When H2_ad → 2 H_ad on Ru(0001) with a preadsorbed O layer of 11.8 atoms nm⁻² (1.02 nm² cell) is calculated with optB88-vdW//rev-vdW-DF2 (remark: the same calculation in rev-vdW-DF2 missed its lab check on clean surfaces' barriers; a stray imaginary mode, so a lower structure may lie near), the activation barrier from the adsorbed reactant is 0.40 eV.
When the gas-phase dissociative ionization e⁻ + MoO2EtCl → Mo(O)EtCl⁺ + O + 2 e⁻ is calculated with CCSD(T)//ωB97X-D3(BJ) (remark: not checked against measurements; some of this molecule's thresholds have a large triples correction), the thermochemical threshold energy at 0 K is 14.06 eV.
When gaseous StBu (name: tert-butanethiyl radical) is calculated with ωB97M-V//ωB97X-D3(BJ), the S 3p share of the extra electron's orbital in the relaxed anion is 93 % and the root-mean-square radius of the extra electron's orbital in the relaxed anion is 1.5 Å.
When a Ga atom (bonded to 3 C, and to 3 Mo of the surface) of intact adsorbed GaMe3 on clean Mo(110) (coverage 0.89 per nm²) is calculated with r2SCAN on r2SCAN+rVV10 geometries (remark: at best metastable, as a reacted form is lower), the Bader charge of Ga (ground state) is 0.84 e, the Bader charge of Ga (with the core hole, counting its charge) is 0.88 e and the adsorbate's gain of Bader electrons with the core hole (which overstates the charge transfer) is 0.81.
We ran harmonic transition-state theory on rev-vdW-DF2 on *N2H4 + *F → *NH2NH + *HF on the mixed N/Ti-terminated TiN(100) surface (remark: this method missed its lab check on barriers; freeing the products takes more than this barrier; only an estimate, as no saddle converged; a reactant or product has no intact minimum) and found that its log10 of the forward rate constant in s⁻¹ (200 °C, per site at unit coverages) is 1.2, its log10 of the forward rate constant in s⁻¹ (300 °C, per site at unit coverages) is 3.3 and its log10 of the forward rate constant in s⁻¹ (400 °C, per site at unit coverages) is 4.8.
We ran RPBE ΔSCF on r2SCAN+rVV10 geometries on a C atom (bonded to H, C and S, and to Si of the surface) of intact adsorbed thiophene on clean (010)-oriented NiSi surface (Pnma convention, b shorter than a and c) (coverage 0.89 per nm²) (remark: its lab check passed, but had no case like this; the thin slab distorts; the surface is metastable, as it has a lower form) and found that its core-level C 1s binding energy (from the Fermi level, calibrated to one measured line) is 284.85 eV.
When Mo(CO)6 adsorbed on a full inhibitor layer of butylphosphonic acid (bound by BuPO3H2 + OH* → PC4H10O3* + H2O; 3.4 per nm²), less one molecule per cell, on a-SiO2 with an OH site density of 4.1 sites/nm² (1.45 nm² cell) is calculated with transition-state theory on ωB97M-V//r2SCAN+rVV10 (remark: not checked against measurements; one patch of a glass that a learned potential made; the slab has a lower form; with estimated vibrations), the Arrhenius activation energy of molecular desorption (250 °C) is 0.88 eV, the log10 of the rate constant of molecular desorption in s⁻¹ (150 °C) is 5.9, the log10 of the rate constant of molecular desorption in s⁻¹ (250 °C) is 7.9 and the log10 of the rate constant of molecular desorption in s⁻¹ (350 °C) is 9.3.
When rock-salt ZrC [Fm-3m] is calculated with r2SCAN + Boltzmann transport with electron-phonon scattering (remark: this method missed its lab check on Hall coefficients for a constant mean free path), the ordinary weak-field Hall coefficient at 295 K (negative if electron-like) is 3.12 ×10⁻¹⁰ m³/C and the phonon-limited Hall mobility at 295 K is 17 cm²/(V s).
We ran r2SCAN-D4//ωB97X-D3(BJ) on the gas-phase dissociative ionization e⁻ + RuF3Cl → RuF2Cl⁺ + F + 2 e⁻ (remark: not checked against measurements; a ground state's spin is unsure) and found that its thermochemical threshold energy at 0 K is 13.53 eV.
When the reaction Mo(MeCp)(CO)2(NO) → Mo(MeCp)(CO)2* + NO* (Mo(MeCp)(CO)2(NO) = dicarbonyl(methylcyclopentadienyl)(nitrosyl)molybdenum) on clean Cu(111) (0.88 nm² cell) is calculated with r2SCAN+rVV10 (remark: a structure isn't fully relaxed), the Bader charge of the reacting Cu atom at the transition state is 0.15 e, the Bader charge of the reacting Mo atom at the transition state is 1.27 e and the Bader charge of the reacting N atom at the transition state is -0.32 e.
We ran harmonic transition-state theory on RPBE//rev-vdW-DF2 on CF2O* dissociation to CF2* + O* at the (211) surface of rhodium and found that its log10 of the forward rate constant in s⁻¹ (200 °C) is 4.3, its log10 of the forward rate constant in s⁻¹ (300 °C) is 5.8, its log10 of the forward rate constant in s⁻¹ (400 °C) is 6.9, its log10 of the backward rate constant in s⁻¹ (300 °C, per site at unit coverages) is 1.6 and its log10 of the reaction probability per collision from the gas (300 °C) is -11.3.
We ran RPBE on the (32-53) twin grain boundary in WC-structured WC (remark: not checked against measurements) and found that its work of separation is 4.09 J/m².
When ZnO (wurtzite), Mg content 50% of all cation sites, adjacent basal planes filled in turn by Mg (stress-free, Zn24Mg24O48 cell, single domain) is calculated with DFT-LDA (remark: not checked against measurements), the piezoelectric constant e33 is 1.60 C/m², the piezoelectric constant e31 is -0.65 C/m², the piezoelectric constant e15 is -0.48 C/m² and the piezoelectric constant e31,f of a clamped film is -1.60 C/m².
We ran r2SCAN meta-GGA on a Zn atom (neighbours O at 1.99, 2.01, 2.08 and 2.08 Å; nearest metal Ga at 2.86 Å; 2.27 Å from the defect) at an O vacancy (charge +2; the missing O was bonded to 1 Ga and 2 Zn; nearest metals Zn at 2.3 Å, Zn at 3.0 Å, Ga at 3.4 Å, Zn at 3.5 Å and Ga at 3.6 Å) in am-InGaZnO4 (remark: such values missed their lab check; a learned potential made the glass; includes a lasting rearrangement of the glass) and found that its quadrupole coupling C_Q of ⁶⁷Zn is -17.4 MHz and its field-gradient asymmetry η is 0.55.
When NiAs-type IrSn is calculated with PBEsol + Boltzmann transport with electron-phonon scattering (remark: the same calculation in r2SCAN missed its lab check on Hall coefficients for a constant mean free path), the ordinary weak-field Hall coefficient at 295 K (negative if electron-like) (field along a) is 0.150 ×10⁻¹⁰ m³/C, the ordinary weak-field Hall coefficient at 295 K (negative if electron-like) (field along c) is -0.549 ×10⁻¹⁰ m³/C, the ordinary weak-field Hall coefficient at 295 K (negative if electron-like) (averaged over directions) is -0.083 ×10⁻¹⁰ m³/C and the phonon-limited Hall mobility at 295 K (from the means over directions) is 0.88 cm²/(V s).
We ran HSE06 on r2SCAN geometries on an O atom (bonded to 2 In and 1 Ga; 2.99 Å from the defect) at an O vacancy holding one H (charge +1; as H on metal; the missing O was bonded to 1 In, 1 Ga and 2 Zn; nearest metals Zn at 1.6 Å, In at 2.0 Å, Ga at 2.5 Å, Zn at 3.1 Å and Zn at 3.3 Å) in amorphous In-Ga-Zn oxide (In:Ga:Zn = 1:1:2) (remark: such values missed their lab check; a learned potential made the glass; includes a lasting rearrangement of the glass) and found that its quadrupole coupling C_Q of ¹⁷O is 5.19 MHz.
We ran r2SCAN meta-GGA on an In atom (with a share of the trapped electrons; neighbours O at 2.15, 2.18, 2.19, 2.24 and 2.41 Å; nearest metal Ga at 2.73 Å; 1.94 Å from the defect) at an O vacancy (charge 0; the missing O was bonded to 1 In and 2 Ga; nearest metals Ga at 1.2 Å, In at 1.9 Å, Ga at 2.1 Å, Ga at 3.3 Å and Zn at 3.4 Å) in amorphous indium gallium zinc oxide with an atomic ratio of In:Ga:Zn = 2:1:2 (remark: a learned potential made the glass; it may ionize in a larger cell) and found that its gain of s electrons in the atom's sphere (relative to the same atom without the defect) is 0.08.
We ran ωB97X-D3(BJ) on the gas-phase ligand exchange TiI4 + BCl3 → TiClI3 + BCl2I and found that its Ti-I distance (reacting bond in the first reactant) is 2.49 Å, its Ti-I Mayer bond order (reacting bond in the first reactant) is 1.33, its Hirshfeld charge on the Ti in the first reactant is 0.17 e, its B-Cl distance (reacting bond in the second reactant) is 1.74 Å, its B-Cl Mayer bond order (reacting bond in the second reactant) is 1.33 and its Hirshfeld charge on the B in the second reactant is 0.16 e.
We ran PBEsol ΔSCF on HSE06 geometries on an In atom (bonded to 3 O at 2.11 to 2.24 Å and 1 Zn at 2.76 Å; 1.6 Å from the defect's centre; 1.4 Å into the amorphous InGa3Zn2O8 from the interface) at an O vacancy (charge 0; 2.5 Å into the amorphous InGa3Zn2O8 from the interface) in a stack of amorphous HfO2 film on amorphous InGa3Zn2O8 (remark: atoms' shifts narrowly missed their lab check; one small model of the interface) and found that its core-level In 3d binding-energy shift (relative to the same atom without the defect) is 0.16 eV, its initial-state part of the In 3d shift (relative to the same atom without the defect) is 0.65 eV and its final-state (screening) part of the In 3d shift (relative to the same atom without the defect) is -0.49 eV.
When SiCl3OCH(CH3)2/C54-TiSi2(131) (Si/Ti-terminated, axis convention a < b < c) is calculated with RPBE//rev-vdW-DF2 (remark: the same calculation in rev-vdW-DF2 missed its lab check), the adsorption energy (negative if bound) is 0.32 eV and the formation energy (against CH4(g), H2O(g), SiH4(g), HCl(g) and H2(g)) is 0.08 eV.
When thermal ALD of IrSi on Si-terminated IrSi(011) (axes b < a < c) from IrCl(CO)3, then Si2Cl6, then H2 (doses: 10 Pa for 2 s then 100 Pa for 10 s then 100 Pa for 10 s, with 5 s purges) is calculated with a mean-field microkinetic model on RPBE//rev-vdW-DF2 (worse than guessing on published processes) (remark: this model missed its lab check; growth from the precursor alone may be false; the model has no sink for the precursor's carbon, so any that stays limits growth; some by-products' volatility is assumed; saturation is unsure, as dense layers rebuild the surface; self-limited growth, off the film's composition), the net Ir growth per cycle (200 °C) is 0.81 atoms/nm², the net Si growth per cycle (200 °C) is 0.00 atoms/nm², the net Ir growth per cycle (300 °C) is 1.1 atoms/nm², the net Si growth per cycle (300 °C) is 0.00 atoms/nm², the net Ir growth per cycle (400 °C) is 4.7 atoms/nm² and the net Si growth per cycle (400 °C) is 0.00 atoms/nm².
We ran PBEsol on r2SCAN geometries on Li-for-Ta substitution in amorphous Ta50Si20N30 (mean over sites) (remark: not checked against measurements; a learned potential made the glass; some hops end in hardly any well; only 2 sites gave a value; sites were chosen for an easy hop of the host's atom) and found that its barrier to hop into a neighbouring Ta vacancy is 0.31 eV and its activation energy of the vacancy hop relative to Ta's own (barrier difference less binding) is -1.50 eV.
We ran r2SCAN+rVV10 on the reaction O-H* + MoCl5 → O-MoCl4* + HCl at a full inhibitor layer of trimethoxy(propyl)silane (bound by Si(nPr)(OMe)3 + H* → SiC5H13O2* + CH4O; 2.0 per nm²) on a-TiO2 with an OH site density of 4.1 sites/nm² (1.46 nm² cell) (remark: not checked against measurements; one patch of a glass that a learned potential made; the separated products may be too high) and found that its reaction energy (from the separated reactants to the separated products) is 0.17 eV.
When the 8-formula-unit SrTiO3 perovskite supercell with 1 La substituted for Sr and 1 N for O (lowest arrangement found, stress-free, space group P1, pseudocubic axes a ≤ b ≤ c) is calculated with PBEsol on r2SCAN+rVV10 geometries (remark: not checked against measurements), the mean Born effective charge of N along a is -2.65 e, the mean Born effective charge of N along b is -2.64 e and the mean Born effective charge of N along c is -7.05 e.